Calculated properties

Compound; System; Theory; Remark; Result
pristine Ir(111); "surface Ir atom (bonded to 9 Ir, and to B of the adsorbate; 0.1 Å above the adsorbate-free surface's top heavy atom) beside intact adsorbed BCl3, coverage 0.98 × 10¹⁴ cm⁻²"; PBEsol ΔSCF on r2SCAN+rVV10 geometries; "its lab check passed, but had no case like this; at best metastable, as a reacted form is lower"; "Ir 4f7/2 BE (vs. EF, one-point calibration to experiment) 60.37 eV; Ir 4f7/2 CLS relative to the substrate component -0.44 eV"
Al(NH3)⁺ → Al⁺ + NH3 (gas phase); -; ωB97M-V//ωB97X-D3(BJ); not checked against measurements; ΔE_diss(0 K) 1.40 eV